We ran Boltzmann equation in r2SCAN on In2SbP in I-42d, #122 (temperature: 300) and found that its average lattice thermal conductivity at 300 K from the Boltzmann transport equation with r2SCAN is 13.86 W m⁻¹ K⁻¹, its κ_lat along the lowest-conductivity axis (T = 300 K, BTE, r²SCAN) is 13.41 W m⁻¹ K⁻¹, its highest-to-lowest directional ratio of lattice thermal conductivity κ_l at 300 K obtained by solving the BTE with r2SCAN force constants is 1.05, its mode-averaged phonon linewidth normalized by frequency at 300 K with the r2SCAN meta-GGA is 0.6 % and its off-diagonal fraction κ_OD/κ_L at 300 K (BTE, r2SCAN) is 0.78 %.
When CaSn4Te5 in I4/m (temperature: 300) is calculated with Boltzmann equation in r2SCAN+rVV10, the average lattice thermal conductivity at 300 K from the Boltzmann transport equation with r2SCAN is 1.38 W m⁻¹ K⁻¹, the κ_lat along the lowest-conductivity axis (T = 300 K, BTE, r²SCAN) is 1.17 W m⁻¹ K⁻¹, the highest-to-lowest directional ratio of lattice thermal conductivity κ_l at 300 K obtained by solving the BTE with r2SCAN force constants is 1.51, the mean phonon Γ/ω at 300 K (r2SCAN BTE) is 5.24 % and the off-diagonal fraction κ_OD/κ_L at 300 K (BTE, r2SCAN) is 24.36 %.
We ran Boltzmann equation in r2SCAN on Zn2GeON2 in I-4m2, #119 (temperature: 300, grain: 20) and found that its average lattice thermal conductivity at 300 K from the Boltzmann transport equation with r2SCAN is 51.73 W m⁻¹ K⁻¹, its κ_lat along the lowest-conductivity axis (T = 300 K, BTE, r²SCAN) is 42.20 W m⁻¹ K⁻¹, its highest-to-lowest directional ratio of lattice thermal conductivity κ_l at 300 K obtained by solving the BTE with r2SCAN force constants is 1.34, its mean phonon Γ/ω at 300 K (r2SCAN BTE) is 0.60 %, its off-diagonal fraction κ_OD/κ_L at 300 K (BTE, r2SCAN) is 0.27 % and its r²SCAN κ_l,avg at T = 300 K and grain size d = 20 nm is 9.2 W m⁻¹ K⁻¹.
When trirutile-type Bi2MgO6 (temperature: 300, grain: 50) is calculated with Boltzmann equation in r2SCAN, the average lattice thermal conductivity at 300 K from the Boltzmann transport equation with r2SCAN is 13.41 W m⁻¹ K⁻¹, the κ_lat along the lowest-conductivity axis (T = 300 K, BTE, r²SCAN) is 13.38 W m⁻¹ K⁻¹, the highest-to-lowest directional ratio of lattice thermal conductivity κ_l at 300 K obtained by solving the BTE with r2SCAN force constants is 1.01, the mean phonon Γ/ω at 300 K (r2SCAN BTE) is 1.22 %, the off-diagonal fraction κ_OD/κ_L at 300 K (BTE, r2SCAN) is 1.79 % and the r²SCAN κ_l,avg at T = 300 K and grain size d = 50 nm is 5.8 W m⁻¹ K⁻¹.